Simulation summary

crystal, space group, method, remark, energy relative to the P31c structure [meV/atom]
cubic silicon nitride, -, PET-OMat-S (machine-learned potential), -, 155.2
γ-germanium nitride, Fd-3m, PBE+D3, doubtful: it includes the strain energy of another functional's geometry, 64.95